First-principles data

## 4H-silicon carbide (space group P63mc), (O_C–S_C) defect complex, 4H polytype, charge 0, on the C site with 4 Si at 1.89 Å and the C site with 4 Si at 1.88 to 1.90 Å
r²SCAN results
remark: such values missed their lab check; the frozen core may make Si's shifts 10 to 20% too large
initial-state ΔBE(Si 2p) vs. defect-free crystal (single atom at r = 1.8 Å from defect center): -0.15 eV
initial-state ΔBE(Si 2p) vs. defect-free crystal (single atom at r = 2.2 Å from defect center): 0.61 eV
silicon 2p initial-state core-level shift (CLS) in binding energy with respect to the pristine crystal, for the one atom with the lower value among 2 inequivalent types 2.6 Å from the center of the defect: 0.29 eV
initial-state chemical shift of the silicon 2p binding energy, referenced to the perfect lattice, for the atom with the higher value of 2 distinct kinds lying 2.6 Å from the centre of the defect: 0.54 eV
initial-state ΔBE(Si 2p) vs. defect-free crystal (single atom at r = 2.9 Å from defect center): -0.55 eV
initial-state ΔBE(Si 2p) vs. defect-free crystal (single atom at r = 3.1 Å from defect center): 0.06 eV

## diamond cubic silicon (space group Fd-3m), (Pt_Si–Na_i) defect complex, charge -1
r²SCAN results
remark: such values missed their lab check; the ground state's spin is unsure; one k-point can split like atoms by about 0.3 eV; the frozen core may make Si's shifts 10 to 20% too large
initial-state Si 2p core-level binding-energy shift relative to the perfect crystal, averaged over 2 atoms 2.1 Å from the defect center: -0.41 eV
initial-state ΔBE(Si 2p) w.r.t. perfect crystal (one atom at r = 3.1 Å from defect center, 3rd highest value of 3 site types at this r): -0.49 eV
ΔEB(Si 2p) relative to the perfect crystal (initial state, mean of 2 atoms 3.1 Å from the defect centre, 2nd highest value among 3 kinds of site there): -0.25 eV
Si 2p EB(defective) − EB(pristine), initial state only, 2-atom average for the highest-valued of 3 kinds of site at 3.1 Å from the defect centre: -0.16 eV
initial-state ΔBE(Si 2p) vs. defect-free crystal (single atom at r = 3.2 Å from defect center): -0.81 eV
initial-state Si 2p core-level binding-energy shift relative to the perfect crystal, averaged over 2 atoms 3.5 Å from the defect center: 0.04 eV

## zinc-blende SiGe, (B_Si–Sb_Si) defect complex, an ordered alloy, charge 0
r²SCAN results
remark: such values missed their lab check; one k-point can split like atoms by about 0.3 eV
initial-state Si 2p core-level binding-energy shift relative to the perfect crystal, averaged over 4 atoms 5.1 Å from the defect center: -0.10 eV
initial-state ΔBE(Si 2p) vs. defect-free crystal (single atom at r = 5.8 Å from defect center): -0.12 eV
initial-state ΔBE(Si 2p) vs. defect-free crystal (single atom at r = 6.0 Å from defect center): 0.12 eV